Calculated properties

Compound	Symmetry	Functional	Result
RbH$_2$SI	Pmma, #51	r2SCAN+rVV10	nearest-neighbour H–S distance 1.36 angstrom; nearest-neighbour H–I distance 2.73 angstrom; nearest-neighbour Rb–S distance 3.49 angstrom
Mo$_5$N$_6$	P6$_3$/mcm, #193	DFT (r2SCAN)	volume per atom 10.4 Å3/atom
Fe$_8$Sn$_2$B$_3$	Pmmn, #59	DFT (r2SCAN)	number of electrons in occupied 3d states per Fe atom 6.8; Fe 3d-band center vs. E$_F$ (occupied states) -2.87 eV; number of electrons in occupied 5s states per Sn atom 1.4; Sn 5s-band center vs. E$_F$ (occupied states) -8.57 eV; number of electrons in occupied 5p states per Sn atom 3.1; Sn 5p-band center vs. E$_F$ (occupied states) -4.17 eV
Rb$_2$Al$_2$Sb$_2$O$_7$	P$\bar{3}$m1, #164	DFT (r2SCAN)	modulus of the aluminum nuclear quadrupole coupling e²Qq/h 2.62 MHz; frequency of the uppermost Al NQR line 0.787 MHz; electric field gradient (EFG) V$_{zz}$ at antimony nuclei -33.8 ×10²¹ V/m²; (V$_{xx}$ − V$_{yy}$)/V$_{zz}$ at the Sb site 0.00; modulus of the antimony nuclear quadrupole coupling e²Qq/h 443 MHz; frequency of the uppermost Sb NQR line 133 MHz
KMgSbTe3	P21/m	r2SCAN + SOC	spin splitting of the valence band 0.00 meV; linear spin-splitting coefficient for holes 0.00 eV Å; spin-orbit-induced spin splitting in the conduction band 0.00 meV; linear spin-splitting coefficient of the conduction band 0.00 eV Å
Sr$_6$Bi$_2$AsN	P2$_1$/c, #14	hybrid DFT (HSE06)	calculated minimum direct energy gap 1.00 eV; calculated band-gap energy (incl. SOC) 0.72 eV; calculated minimum direct band gap with spin-orbit coupling 0.72 eV
La$_2$Rh$_3$ZnSn$_4$	P$\bar{4}$m2, #115	DFT (r2SCAN)	calculated band gap 0.00 eV
ZrNbO$_4$	I4$_1$md, #109	DFT (r2SCAN)	electric field gradient (EFG) V$_{zz}$ at zirconium nuclei 7.14 ×10²¹ V/m²; (V$_{xx}$ − V$_{yy}$)/V$_{zz}$ at the Zr site 0.17; modulus of the zirconium nuclear quadrupole coupling e²Qq/h 30.4 MHz; frequency of the uppermost Zr NQR line 9.07 MHz; electric field gradient (EFG) V$_{zz}$ at niobium nuclei -2.24 ×10²¹ V/m²; (V$_{xx}$ − V$_{yy}$)/V$_{zz}$ at the Nb site 0.31
Ca$_3$Fe$_4$P$_4$	I$\bar{4}$3m, #217	hybrid DFT (HSE06)	calculated minimum direct energy gap 1.15 eV
Nb$_6$Mo$_5$Ir	Immm, #71	DFT (r2SCAN)	elastic tensor component C$_{44}$ 76.9 GPa; elastic tensor component C$_{55}$ 140 GPa; elastic tensor component C$_{66}$ 79.3 GPa
Ta$_5$Sn$_2$Si	I4/mcm, #140	DFT (r2SCAN)	electronic density of states N(E$_F$) with SO coupling 0.37 per eV per atom
Y$_6$SnTe$_2$Se$_3$	C2/m, #12	r2SCAN+rVV10	unscreened intraband plasma energy 3.66 eV; lowest of the three principal unscreened plasma energies 3.23 eV; lowest bulk plasmon energy 15.70 eV; α$_s$ (opaque sample) 54 %; T$_{vis}$ of a 10 nm film 50 %; bandwidth of hyperbolic dispersion 0.00 eV
V$_9$O$_{21}$(PO$_4$)	I$\bar{4}$, #82	r2SCAN shifted to the HSE06 gap	calculated absorption onset relative to the band gap 0.49 eV; energy at which direct absorption first reaches 10 per micrometre 2.81 eV; 589 nm absorption coefficient due to k-conserving transitions 0.00 per μm; η$_{max}$ of an ideal 0.5 μm thick solar cell (direct transitions only) 12.0 %
AmSiF$_7$	P2$_1$, #4	DFT (r2SCAN)	Am magnetic moment 5.40 μ_B
MgMnHfS$_4$	Imma, #74	DFT (r2SCAN)	volume per atom 21.4 Å3/atom
MgRhIrSi	F-43m	DFT (r2SCAN)	unscreened intraband plasma energy 4.41 eV; lowest bulk plasmon energy 19.76 eV; α$_s$ (opaque sample) 48 %; T$_{vis}$ of a 10 nm film 29 %; absorptive part ε$_2$ of the interband dielectric function averaged from 800 to 2500 nm 25